First-principles data

## La1 O2 (Fm-3m)
r2SCAN results
volume: 15.8 A^3/atom